DFT results

Calculations on a Ti dopant on a vanadium site (site 2 of 2) in AsC$_2$InV$_4$ (space group P$\bar{6}$m2, hexagonal) (1/16 substitution) with r²SCAN yield a lattice constant a of 3.066 Å, a c-axis lattice parameter of 12.40 Å, an average distance from the impurity site to the 3 nearest atoms of 2.089 Å and a ΔV$_{atom}$/V$_{atom}$ of 0.836 %. Calculations on a Ta dopant on a Bi site in Bi$_2$O$_2$Te (space group I4/mmm, tetragonal) (1/10 substitution) with GGA-PBEsol yield a lattice constant a of 3.957 Å, a c-axis lattice parameter of 12.46 Å, an average distance from the impurity site to the 4 nearest atoms of 1.974 Å and a ΔV$_{atom}$/V$_{atom}$ of -1.821 %.